Crystal & Case & Functional & Remark & Segregation energy at the most stable site, relative to a substitutional site in bulk NiSi (negative = favorable segregation) [eV] \\
\hline
Ni-site W at the (110) twin boundary in NiSi (MnP structure type) & area per solute atom of 0.68 nm² & RPBE & not checked against measurements & -0.40 \\